First-principles data

otherwise adsorbate-free Si(001)(2×1), band of the Si-H stretch of SiH bonded to three Si (one mode per cell) at the reacting site before the step H* + H* → H2(g) (at neighbouring atoms of two dimers in one row (Si-H and Ge-H)), simulation cell of 2.4 nm² by rev-vdW-DF2 => harmonic frequency ω 2084 cm^-1
OH-terminated amorphous SiO$_2$ (4.1 OH nm⁻²), band of the bend of OH bonded to Si (mixed with the Si-O stretch of OH bonded to Si; the higher in wavenumber of 2 such; 2 modes per cell) at the reacting site before the step O-H* + O-MoCl4* → (O)2MoCl3* + HCl (earlier: MoCl5 binds at O-H and loses Cl as HCl), simulation cell of 1.5 nm² by rev-vdW-DF2 (remark: such values missed their lab check in r2SCAN+rVV10; one small patch, and a learned potential made the glass) => intensity-weighted harmonic frequency ΣI_iω_i/ΣI_i 874 cm^-1
NH$_2$/NH-terminated β-Si$_3$N$_4$(0001) (6.0 NH$_2$ nm⁻², 6.0 NH nm⁻²), band of the rock of NH2 bonded to Si (one mode per cell) at the reacting site after the step N-HfCl3* + NH3 → N-HfCl2(NH2)* + HCl (earlier: HfCl4 binds at N-H and loses Cl as HCl), simulation cell of 1.5 nm² by r2SCAN+rVV10 (remark: such values missed their lab check in r2SCAN+rVV10; the product may have lower forms; less sure, as it couples to atoms that were held) => harmonic frequency ω 916 cm^-1
monoclinic HfO$_2$ (P2$_1$/c, no. 14), Nb substitutional on Hf next to interstitial H, charge 0, C1 symmetry, local vibrational mode: the highest of 3, mainly a stretch of Nb-H by HSE06 at r2SCAN's lattice => harmonic frequency ω 1991 cm^-1